Simulation summary

the reaction RhF6* → RhF5* + F* on Rh(111) precovered with 15.9 Zn per nm², 1.01 nm² cell by rev-vdW-DF2 (remark: this method missed its lab check on clean surfaces' barriers; it may split as it lands; further bonds break past the saddle) -> activation barrier from the adsorbed reactant 0.25 eV